Simulation summary

Compound  Space group  Method  Result
MgBrCl (magnesium bromide chloride)  No. 11  r2SCAN+rVV10  hole eff. mass (b direction) 0.65 m0; c-axis hole effective mass 2.7 m0
CdNiPuO6  C2/c  r2SCAN+U  hole effective mass along the a axis 3.0 m0; hole eff. mass (b direction) 12 m0; effective hole mass along the ab-plane normal 21 m0
Rb4Ag2SbP  No. 38  r2SCAN+rVV10  c-axis hole effective mass 2.2 m0; hole effective mass along the a axis 4.1 m0; hole eff. mass (b direction) 7.0 m0
Co3Mn3Ti2O16  No. 8  r2SCAN+U  hole mass 6° off [101] 8.6 m0; hole eff. mass (b direction) 31 m0
Fr2MnCl4  No. 139  r2SCAN+U+rVV10  hole effective mass in the ab plane 9.1 m0; c-axis hole effective mass 13 m0
Cs2TiTeS2  No. 63  r2SCAN+rVV10  hole eff. mass (b direction) 0.48 m0; c-axis hole effective mass 0.84 m0; hole effective mass along the a axis 12 m0
Li2CaOsO6  P21/c  DFT (r2SCAN)  hole eff. mass (12° from c) 3.5 m0; hole eff. mass (b direction) 5.5 m0; hole effective mass at 12° from the a* axis 11 m0
Fe2RhCl8  No. 8  r2SCAN+U+rVV10  m* of holes at 6° from the normal to (001) 4.3 m0; mh* (6° from a) 47 m0
C9H3F5O2  P-1  r2SCAN+rVV10  mh* (2° from a) 1.6 m0; m* of holes at 12° from the normal to (001) 6.7 m0; effective mass of holes at 17° to the ac-plane normal 9.4 m0
BaMg2Bi2  P-3m1  HSE06 + SOC  effective mass of a hole (m*h) 0.24 m0; hole effective mass along the lightest direction 0.21 m0; maximum hole effective mass over all directions 0.38 m0; mdh* 0.23 m0; effective density of states in the valence band at room temperature 2.8e+18 cm⁻³
B2SeS2  No. 109  DFT (r2SCAN)  hole effective mass in the ab plane 0.75 m0; c-axis hole effective mass 1.2 m0
ZrSe2S  P21/m  r2SCAN+rVV10  hole eff. mass (b direction) 0.20 m0; hole mass 22° off [10−1] 2.3 m0; hole mass 10° off [101] 4.4 m0
PbO (lead(II) oxide)  No. 39  r2SCAN+rVV10  hole effective mass along the a axis 1.2 m0; hole eff. mass (b direction) 2.2 m0; c-axis hole effective mass 2.4 m0
BaLaCuCoO5  P4mm  r2SCAN+U  hole effective mass in the ab plane 0.40 m0
Cu2MnCl4  Cmmm  r2SCAN+U  c-axis hole effective mass 1.1 m0; hole eff. mass (b direction) 15 m0; hole effective mass along the a axis 43 m0
Ba3ZnTa2O9  P-3m1  DFT (r2SCAN)  hole effective mass in the ab plane 1.9 m0; c-axis hole effective mass 2.1 m0